| formula | case | functional | remark | result |
|---|---|---|---|---|
| amorphous Al2O3 with 7.2 OH per nm² | surface O atom (bonded to H and Al, and to Hf of the adsorbate; level with the adsorbate-free surface's top heavy atom) beside intact adsorbed Hf(OiPr)4, coverage 0.45 per nm² | r2SCAN on r2SCAN+rVV10 geometries | one small patch, and a learned potential made the glass; the surface is metastable, as it has a lower form | O Bader charge (ground state) -1.47 e; final-state Bader charge of O, including the core-hole charge -0.86 e |
| bilayer of GaSe-type Ga2SSe (Se-Ga-Ga-S from the bottom) on GaSe sliding from AbbA BaaB to AbbA CbbC stacking | site order bottom to top, uppercase = anion, coherently strained layers | rev-vdW-DF2 | not checked against measurements; sensitive to the choice of valence shells | interlayer binding energy (in AbbA CbbC stacking) 15.71 meV/Å²; sliding energy barrier out of the AbbA CbbC stacking 13.38 meV per unit cell; sliding barrier per area (out of AbbA CbbC stacking) 1.107 meV/Å²; sliding barrier height leaving AbbA BaaB stacking 13.05 meV per unit cell; peak interlayer shear stress (out of AbbA CbbC stacking) 267 MPa |
| Langmuir–Hinshelwood step acac(a) + CH₃OH(a) → Hacac(a) + CH₃O(a) over Rh(100) | Hacac: acetylacetone (enol), acac: acetylacetonate | optB88-vdW//rev-vdW-DF2 | the same calculation in rev-vdW-DF2 missed its lab check; close to its periodic image, so may depend on the cell's size; a lower minimum lies just before the saddle | activation barrier from reactants adsorbed at infinite separation 0.06 eV |
| InP (F-43m) with Sn on 1.56% of the P sites (3.1×10²⁰ cm⁻³) | periodic array of neutral dopants, at the undoped r2SCAN+rVV10 lattice, no spin-orbit coupling | r²SCAN | not checked against measurements; its carriers are neither clearly free nor bound | total moment μ_tot per dopant 0.58 Bohr magnetons; magnetisation projected onto the Sn atom 0.09 Bohr magnetons; magnetic moment on the neighbours of Sn 0.05 Bohr magnetons |
| Al at the Si site near the SiO₂-on-Al₀.₂₅Ga₀.₇₅N polar-face interfaces | interface 1, a-SiO₂ on the metal face of Al₀.₂₅Ga₀.₇₅N(0001), 2.4 Å into the SiO₂, site coordinated by 4 O | r²SCAN | one site in one model; shallow levels aren't counted | stable charge state q for E_F anywhere in the Al₀.₂₅Ga₀.₇₅N band gap -1 e |
| hydroxylated monoclinic HfO2(-111), with 2.3 terminal OH, 2.3 bridging OH and 2.3 H2O per nm² | Hf atom (bonded to 4 N, and to O of the surface) of intact adsorbed Hf(NMe2)4, coverage 0.76 per nm² | PBEsol ΔSCF on r2SCAN+rVV10 geometries | its lab check passed, but had no case like this; its calibration, in a metal, may not carry over; at best metastable, as a reacted form is lower; a bond of the surface opens; less sure for a transition metal in a compound | Hf 4f7/2 BE (vs. E_vac of the adsorbate-free surface, one-point calibration to experiment) 19.88 eV |
| β-Si₃N₄(0001) slab terminated by 6.0 OH and 6.0 NH per square nanometer of surface | C atom (in C8H25N4Ti; bonded to 3 H and N; one of 8 alike) of reacted Ti(NMe2)4 (turned into C8H25N4Ti (with H from the slab, on O)), at a coverage of 0.67/nm² | PBEsol ΔSCF on r2SCAN+rVV10 geometries | not checked against measurements; the surface is metastable, as it has a lower form; other products may be lower | carbon 1s core-level binding-energy shift relative to C bonded to 3 H and N in gaseous Ti[N(CH3)2]4, mean of 8 atoms of this kind -0.08 eV |
| amorphous multicomponent oxide with In, Ga and Zn cations in a mole ratio of 3:2:1 | O atom (bonded to 2 Ga and 1 Zn; 3.32 Å from the defect) at interstitial H (charge +1; as a hydroxyl; nearest metals Ga at 2.4 Å, Ga at 2.6 Å, Ga at 2.6 Å, In at 2.6 Å and In at 2.9 Å) | HSE06 on r2SCAN geometries | such values missed their lab check; a learned potential made the glass; the sign means little, as η is near 1 | C_Q(¹⁷O) 5.05 MHz |